Calculated properties

- diamond cubic silicon (space group No. 227), Fe_i-In_Si complex, charge 0, spin 3/2, about C2v symmetry, nucleus: Si with 4 Si at 2.35 to 2.36 Å, 4.57 Å from the atom with the most spin, mean of 2 alike: PBEsol on HSE06 geometries (remark: the isotropic part lacks core polarization) Si-29 contact hyperfine constant -4.01 MHz, ²⁹Si anisotropic hyperfine parameter b (with A∥ = a + 2b) -0.38 MHz
- 4H-silicon carbide, point defect Ti_i, 4H polytype, charge +3, spin 1/2, about Cs symmetry, nucleus: Si with 4 C at 1.77 to 2.13 Å and 1 Ti at 2.23 Å, 2.23 Å from the atom with the most spin: PBEsol on HSE06 geometries (remark: a mean over unlike nuclei or directions; the isotropic part lacks core polarization) Si-29 contact hyperfine constant -21.3 MHz, ²⁹Si anisotropic hyperfine parameter b (with A∥ = a + 2b) -4.65 MHz
- beta-silicon nitride (space group No. 176), point defect Fe_Si, charge -2, spin 2, about Cs symmetry, nucleus: Si with 4 N at 1.65 to 1.75 Å, 3.08 Å from the atom with the most spin: HSE06 (remark: the isotropic part lacks core polarization) Si-29 contact hyperfine constant -0.83 MHz, ²⁹Si anisotropic hyperfine parameter b (with A∥ = a + 2b) -0.40 MHz